Computed values

When Cu_i in Mo6CuS8 (space group P1) is calculated with r2SCAN, the binding energy (BE) of one additional Cu atom is 0.17 eV, the change in cell volume induced by one extra copper atom is 5.3 Å^3 and the net spin moment change of the simulation cell after inserting one copper atom is 0.00 μB.